monoclinic AuPd<sub>2</sub>Pt [C2/m, no. 12], (11-20) surface, 5.6 Å thick film
functional: vdW-DF2
density of states N(E) averaged over approximately E<sub>F</sub> ± 0.2 eV: 1.672 states/eV per atom